r2SCAN+rVV10 gives initially unpassivated tungsten (110) surface with sulfur adsorbed to an areal density of 10.6 atoms/nm² (0.85 nm^2 surface supercell) a mean Bader charge (added S bonded to 3 W) of -0.72 e and a mean S-W bond length (added S bonded to 3 W) of 2.392 Å. r2SCAN+rVV10 gives initially unpassivated rhodium (100) surface with hydrogen adsorbed to an areal density of 3.5 atoms/nm² (1.15 nm^2 surface supercell) (remark: its electronic state is in doubt) a mean Bader charge (added H bonded to 2 Rh) of -0.16 e and a mean H-Rh bond length (added H bonded to 2 Rh) of 1.752 Å. r2SCAN+rVV10 predicts that HF-adsorbed rutile SnO₂(110) (surface density 0.8 HF nm⁻², no preadsorbed species) (1.29 nm^2 surface supercell) (remark: sensitive to the slab's thickness) has a mean Bader charge (added H bonded to 1 O) of 0.64 e and a mean H-O bond length (added H bonded to 1 O) of 0.979 Å. r2SCAN+rVV10 predicts that initially bare amorphous Al2O3, after replacing 7.2 O per nm² by S (1.11 nm² cell) (remark: a rebuilt layer, which a real surface needn't reach; one patch of a glass that a learned potential made) has a mean Bader charge (added S bonded to 2 Al) of -1.54 e and a mean S-Al bond length (added S bonded to 2 Al) of 2.190 Å.